Calculated properties

GW (G₀W₀@PBEsol) run on AlNbO4 (space group No. 13), -1% biaxial strain in the (100) plane finished: computed energy gap = 4.99 eV
PET-OMat-S (machine-learned potential) run on CaZnSSe (space group No. 115) finished: shear modulus (VRH average) = 8.50 GPa, Young's modulus E in the Hill approximation = 24.01 GPa, elastic constant C11 = 70.59 GPa, elastic constant C12 = 23.51 GPa, elastic constant C13 = 39.76 GPa, elastic constant C33 = 67.36 GPa
r²SCAN+SOC run on NiAs-type ScTe (space group No. 194) finished: electronic DOS in a window of about ±0.2 eV centered on the Fermi energy = 0.774 states/eV per atom
HSE06 run on BaMg2Au2 (space group No. 139) finished: volume = 25.6 Å³ per atom
r²SCAN run on Ge2Sn (space group I-4m2) finished: density ρ = 5.457 g/cm3, average nearest-neighbour interatomic distance = 2.572 Å, unit cell dimension a = 4.227 Å, c-axis length = 17.98 Å, mean Sn-site bond distance (CN = 4) = 2.630 Å
r²SCAN run on NaSr2NSe (space group No. 123) finished: electron effective mass = 0.20 m_e
r²SCAN+D3(BJ)-ATM run on Sr2SiO4 (space group No. 70) (remark: doubtful) finished: hole effective mass (harmonic mean over directions) = 2.174 m_e
r²SCAN run on ZrSc3In2Al2 (space group I4mm) finished: formation energy per atom = -0.49 eV atom⁻¹
PBEsol+DMFT run on FeIr3 (space group No. 123), +2.25% biaxial strain in the (001) plane finished: largest screened d-shell local moment in the paramagnetic phase = 1.022 μB, instantaneous d-shell moment (maximum over sites) = 2.122 μB, m*/m_band = 1.527
HISS+SOC run on HfSi4C5 (space group No. 8), on the lattice of GeSi4C5 finished: computed energy gap = 0.00 eV
HSE06+D3(BJ) run on HfPtS3Te (space group No. 156) finished: K_0 = 50 GPa
HSE06 run on Ga2Al4PNAs4 (space group No. 8), +1.5% shear strain between [001] and [010] finished: computed minimum direct band gap = 1.068 eV, energy relative to the unstrained structure = 0.790 meV atom⁻¹, shearing stress = 0.845 GPa
HISS run on Li2PtSn (space group F-43m) finished: lowest zone-center optical phonon frequency (negative if imaginary) = 135.2 cm^-1
PBEsol run on Au3Ag (space group No. 25), at 3 GPa finished: electronic DOS in a window of about ±0.2 eV centered on the Fermi energy = 0.332 states/eV per atom, average Fermi velocity = 9.988 10⁵ m/s
r²SCAN+SOC run on Hf2CuGa (space group Amm2) finished: electronic DOS in a window of about ±0.2 eV centered on the Fermi energy = 0.782 states/eV per atom, average Fermi velocity = 3.723 10⁵ m/s
r²SCAN run on CaLaZnSbO6 (space group No. 8) (remark: without LO-TO splitting) finished: highest phonon wavenumber at q = 0 (without LO–TO splitting) = 710 cm^-1
r²SCAN run on B20 MnSi (space group P213), +2.25% biaxial strain in the (001) plane, other dimensions held finished: average nearest-neighbour interatomic distance = 2.349 Å, shortest Si nearest-neighbour distance = 2.349 Å, longest Si–X distance (X = first-shell neighbor) = 2.878 Å
LMBJ run on double perovskite Sr2AlTaO6 (space group Fm-3m), at 8 GPa finished: computed minimum direct band gap = 5.150 eV
r²SCAN run on PtRh2Cd (space group No. 65), on the lattice of PtRh2Zn finished: lowest zone-center optical phonon frequency (negative if imaginary) = 75.65 cm^-1
rMS-RPBEl run on CdRh2In (space group No. 225) finished: computed energy gap = 0.00 eV
r²SCAN run on VMo2 (space group No. 63) finished: λ_ep = 0.264, electron mean free path λ (300 K) = 14.87 nm
r²SCAN+rVV10 run on Sn2ReMoS8 (space group No. 156) (remark: doubtful: differences from other cells or methods may come from unequal k-meshes, smearings or other settings; without LO-TO splitting) finished: highest phonon wavenumber at q = 0 (without LO–TO splitting) = 428 cm^-1
r²SCAN+rVV10 run on Ge2ScSbSe5 (space group No. 160) finished: shear modulus (VRH average) = 17.05 GPa, Young's modulus E in the Hill approximation = 43.48 GPa, elastic constant C11 = 82.38 GPa, elastic constant C12 = 32.20 GPa, elastic constant C13 = 19.10 GPa, elastic constant C33 = 29.42 GPa
PET-OMAD-S (machine-learned potential) run on Ba2CuAu (space group No. 194) finished: K_0 = 23 GPa
r²SCAN run on NaBeAs (space group No. 129) finished: unit cell dimension a = 3.888 Å, c-axis length = 6.834 Å, density ρ = 3.437 g/cm3, average nearest-neighbour interatomic distance = 2.552 Å, average distance from As to its 4 nearest neighbors = 2.353 Å; vs experimental value: NaBeAs (Ni2In type, P63/mmc): density 3.16 g/cm³ (directly measured density)
PET-OMat-S (machine-learned potential) run on AgCu2Sn (space group No. 99) finished: elastic constant C44 = 13.58 GPa, Poisson's ratio (Hill) = 0.407, longitudinal sound speed in the polycrystalline material = 3.448 km/s, transverse wave speed c_T in a polycrystalline solid = 1.368 km/s, Debye temperature Θ_D from the average sound velocity = 180.6 K
PBEsol run on TiRu2P2 (space group I4/mmm) finished: volume = 13.9 Å³ per atom
PBEsol run on Nb5Co (space group P4/mmm) finished: electronic DOS in a window of about ±0.4 eV centered on the Fermi energy = 1.101 states/eV per atom, maximum phonon frequency at Γ (simulation cell) = 239.7 cm^-1
HSE06 run on Cd3Zn2SSe4 (space group No. 160) finished: computed minimum direct band gap = 1.649 eV, hole effective mass (harmonic mean over directions) = 0.371 m_e
HISS run on Ti2Ni (space group No. 139), +1.2% biaxial strain in the (001) plane (remark: without LO-TO splitting) finished: highest phonon wavenumber at q = 0 (without LO–TO splitting) = 340 cm^-1
SCAN run on ScGa2AlN4 (space group No. 166) (remark: doubtful: it includes the strain energy of another functional's geometry) finished: formation energy per atom = -0.96 eV atom⁻¹
PBEsol run on CuNbF6 (space group No. 225) finished: volume = 16.6 Å³ per atom